Formula  Symmetry  Method  Bulk modulus B$_{0}$ [GPa]
M-TaYO$_{4}$  C2/c  r2SCAN meta-GGA  163